Calculated properties

PBEsol run on monoclinic Nb2Cr2CN (#11), (0 1 0) surface, 6.1 Å thick layer (remark: doubtful: a missing or small moment may come from starting with too little spin, or none) finished: shortest nearest-neighbor distance = 1.884 Å
PBE run on clinopyroxene MgGeO3 finished: shortest nearest-neighbor distance = 1.728 Å